Simulation summary

Q: What does PBEsol give for the band of the Si-O stretch of OH bonded to Si (mixed with the motion of the slab's own bonds; the lower in wavenumber of 2 such; one mode per cell) at the reacting site after the step O-H* + SiH3(NiPr2) → O-SiH3* + HNiPr2 on (101) surface of α-cristobalite SiO2 with 4.9 Q³ silanols/nm² (cell area 1.6 nm²) (remark: not checked against measurements; another conformer than in r2SCAN+rVV10; the product may have lower forms)?
A: The infrared band strength per cell for out-of-plane polarisation is 23 km/mol.

Task: estimate the PBEsol result for the band of the rock of CH3 bonded to N (the 2nd highest in wavenumber of 3 such; 3 modes per cell) at the reacting site after the step O-H* + Hf(NMe2)4 → O-Hf(NMe2)3* + HNMe2 on (0001) surface of β-Si3N4 bearing 6.0 OH and 6.0 NH per square nanometer (cell area 1.5 nm²) (remark: not checked against measurements; the product may have lower forms).
Answer: infrared band strength per cell for out-of-plane polarisation 2.8 km/mol

Task: estimate the PBEsol result for the band of the umbrella of GeH3 bonded to Si (2 modes per cell) at the reacting site after the step Ge2H6(g) → GeH3* + GeH3* (at two top atoms that face each other across a trough (bare Si and bare Si)) on otherwise H-terminated Si(110) (cell area 1.3 nm²) (remark: not checked against measurements; the product may have lower forms).
Answer: infrared band strength per cell for out-of-plane polarisation 120 km/mol

Q: What does PBEsol give for the band of the bend of OH bonded to Ga (mixed with the bend of OH bonded to two Zn; the lower in wavenumber of 2 such; one mode per cell) at the reacting site before the step O-H* + O-AlCl2* → (O)2AlCl* + HCl (earlier: AlCl3 monomer binds at O-H and loses Cl as HCl) on amorphous InGaZnO4 surface carrying 6.9 × 10¹⁴ OH/cm² (cell area 1.2 nm²) (remark: not checked against measurements; one small patch, and a learned potential made the glass; other bonds also changed, which the equation doesn't show; rough, from few k-points)?
A: The infrared intensity per cell, sum of the two in-plane polarizations is 14 km/mol.

Q: What does PBEsol give for the band of the O-H stretch of OH bonded to Ge (one mode per cell) at the reacting site after the step O-H* + HfCl4 → O-HfCl3* + HCl on 2×1-reconstructed (100) face of germanium with each row consisting of identically oriented OH–Ge–Ge–H dimers (cell area 1.3 nm²) (remark: not checked against measurements; the product may have lower forms; rough, from few k-points)?
A: The infrared intensity per cell, sum of the two in-plane polarizations is 3.6 km/mol.

Q: What does rev-vdW-DF2 give for the band of the antisymmetric C-H stretch of CH3 bonded to three Ru (2 modes per cell) at the reacting site after the step InMe3 → InMe2* + Me* on clean (0001) surface of ruthenium (cell area 1.0 nm²) (remark: not checked against measurements; the product may have lower forms)?
A: The infrared band strength per cell for out-of-plane polarisation is 0.1 km/mol.

Task: estimate the PBEsol result for the band of the Hf-Cl stretch of Cl bonded to Hf (the lower in wavenumber of 2 such; one mode per cell) at the reacting site after the step N-H* + HfCl4 → N-HfCl3* + HCl on amine-functionalized monoclinic HfO2(001) (3.8 bridging NH2 per nm², 3.8 bridging OH per nm²) (cell area 1.1 nm²) (remark: not checked against measurements; the product may have lower forms; less sure, as it couples to atoms that were held; rough, from few k-points).
Answer: infrared intensity per cell, sum of the two in-plane polarizations 150 km/mol

Q: What does rev-vdW-DF2 give for the band of the Ir-C stretch of CH2 bonded to C and Ir (one mode per cell) at the reacting site before the step Et* + H* → C2H6 (earlier: C2H6 dissociates at a bond to H) on clean (111) surface of iridium (cell area 1.0 nm²) (remark: not checked against measurements)?
A: The infrared band strength per cell for out-of-plane polarisation is 0.5 km/mol.